Computed values

Calculations on an N DB with two Si back bonds near the Si$_{3}$N$_{4}$/(001) Si interface (1.6 Å into the amorphous Si3N4 from interface 2, total charge +1, reaction: N-H → bare N + H in a nearby bond) with r2SCAN + transition-state theory with a kT/h prefactor (remark: one path at one site in one model; the atom ends bonded to another, not bare; a carrier stays in the bands, so the reacting atoms have another charge; not checked against measurements) yield a log10(k$_{rev}$/s⁻¹) with zero-point energy correction at 125 °C of 1.0 and a log10(k$_{rev}$/s⁻¹) with zero-point energy correction at 400 °C of 6.1.

Calculations on the reaction O-H* + MoO2Br2 → O-MoO2Br* + HBr at a full inhibitor layer of bis(dimethylamino)dimethylsilane (bound by SiMe2(NMe2)2 + H* → SiC4H12N* + C2H7N; 1.8 per nm²) on amorphous Al$_{2}$O$_{3}$ with 7.2 OH/nm² (surface cell area 1.11 nm², p = 10 Pa) with transition-state theory on optB88-vdW//r2SCAN+rVV10 (remark: not checked against measurements; an unconfirmed saddle; one patch of a glass that a learned potential made; the slab has a lower form; with estimated vibrations) yield a common logarithm of the net per-site reaction rate in s⁻¹ at 250 °C, competition from other reactions ignored of 2.9, a common logarithm of the net per-site reaction rate in s⁻¹ at 400 °C, competition from other reactions ignored of 2.1 and a common logarithm of the net per-site reaction rate in s⁻¹ at 550 °C, competition from other reactions ignored of 1.7.

With PBEsol + Boltzmann transport with a constant relaxation time, we obtain for GaPdHf in P$\bar{6}$2c, hexagonal (r2SCAN-optimized geometry) (remark: the same calculation in r2SCAN missed its lab check on Hall coefficients for a constant mean free path; so anisotropic that a polycrystal's value can lie far from the mean) a 295 K ordinary Hall coeff. (low field, B along a, − for electrons, + for holes) of -13.6 ×10⁻¹⁰ m³/C, an initial slope dρ_H/dB of the ordinary Hall resistivity at 295 K for B ∥ c (negative if electron-like) of -7.72 ×10⁻¹⁰ m³/C and a 295 K ordinary Hall coeff. (low field, avg. over directions, − for electrons, + for holes) of -11.7 ×10⁻¹⁰ m³/C.

Calculations on the decomposition of surface-bound HCOOH to surface-bound COOH and H on Mo(110) with 10.7 coadsorbed O atoms per nm² (1.12 nm² of surface per periodic cell) with RPBE//rev-vdW-DF2 (remark: the layer rearranges into a lower form than its reference; the layer has a lower arrangement that the search missed; the barrier may be far too high, as the path may not begin at the reactant's lowest pose; counts from the reactant's rearranged layer; the top may be too high, as its layer is in a higher form than the reactant's) yield a reaction barrier measured from the adsorbed reactant of 0.79 eV and an activation barrier for the back reaction starting from separately adsorbed products of 1.40 eV.

With optB86b-vdW on r2SCAN geometries, we obtain for the point defect Ti$_\text{Si}$ in WSi$_{2}$ (tungsten disilicide) in I4/mmm, tetragonal (Δμ$_{i}$ ≤ 0 and vacancy E$_{f}$ ≥ 0 as the only bounds on the rich limits, no limits from other compounds) (remark: not checked against measurements; may not be converged with the cell's size) a Ti impurity formation energy in the W-rich limit, referenced to bulk Ti of 0.37 eV and a Ti impurity formation energy in the Si-rich limit, referenced to bulk Ti of 0.84 eV.

With ωB97M-V//ωB97X-D3(BJ), we obtain for the gas-phase dissociative electron attachment e⁻ + iPr-fmd → CH3CHNCHNCH(CH3)2⁻ + CH3 (parent molecule: the neutral radical of the N,N'-diisopropylformamidinato ligand) (remark: not checked against measurements) a thermodynamic energy threshold E$_{thr}$ at 0 K of 1.15 eV.

Calculations on an O atom (bonded to 1 In and 2 Ga; 3.15 Å from the defect) at an O vacancy holding two H (charge 0; as two H on metals; the missing O was bonded to 1 In and 2 Ga; nearest metals Ga at 1.9 Å, In at 2.4 Å, In at 3.1 Å, Ga at 3.3 Å and Ga at 3.4 Å) in In-Ga-O in the amorphous phase (In:Ga at. ratio 1:2) with LAK on r2SCAN geometries (remark: such values missed their lab check; a learned potential made the glass; includes a lasting rearrangement of the glass) yield a ¹⁷O quadrupolar coupling constant C_Q of -4.28 MHz.

Calculations on an N atom (in C6H18HfN3; bonded to 2 C and Hf; one of 3 alike) of the adsorbed product of the step N-H* + Hf(NMe2)4 → N-Hf(NMe2)3* + HNMe2 on AlN(10-10), with one NH2 on each top Al and one H on each top N (coverage 1.08 per nm²) with HSE06 ΔSCF on r2SCAN+rVV10 geometries (remark: its lab check passed, but had no case like this; the product may have lower forms) yield a BE(N 1s) relative to E$_{vac}$ of the surface prior to adsorption (single-line experimental calibration) of 401.42 eV and a ΔE$_{B}$(N 1s) relative to the substrate line of 0.48 eV.

With hybrid DFT (HSE06), we obtain for the N_O defect in amorphous InGaZnO$_{4}$ (threefold O site in the pristine host, with Zn at 1.96 Å and In at 2.03 and 2.08 Å) (remark: a learned potential made the glass; not checked against measurements, and a related check on crystals missed; a single hole may be bound too weakly; one site in one model) an effective correlation energy U of 1.28 eV.

With ωB97X-D3(BJ), we obtain for the gas-phase reaction HfCpCl3 + SiH3NHSiH3 → Hf(N(SiH3)2)CpCl2 + HCl (second reactant: a molecular model of an imide bridge; surface modeled: silicon nitride) a ΔS$_{rxn}$ at 298 K and 1 bar of -55.8 J/(mol K) and a change in zero-point energy on reaction of -8.3 kJ/mol.

Calculations on initially bare Pt(111), after adsorbing 22.5 O per nm² (0.80 nm² cell) with RPBE//r2SCAN+rVV10 (remark: a rebuilt layer, which a real surface needn't reach; r2SCAN+rVV10 missed its lab check on level shifts; r2SCAN+rVV10's magnetism here may be an artefact) yield a WF of 5.87 eV and a change in work function from the unmodified surface of 0.37 eV.

With r2SCAN+rVV10, we obtain for polar orthorhombic (Pca21) Hf0.5Zr0.5O2 with Al on 12.5% of the cation sites and F on 6.25% of the anion sites (stress-free, one quasi-random Hf14Zr14Al4O60F4 cell, lowest unconstrained path found for polarization reversal in 32 formula units) (remark: not checked against measurements; a more distorted form of the stress-free polar phase is lower) a switching barrier E$_{b}$ of 40.9 meV per formula unit.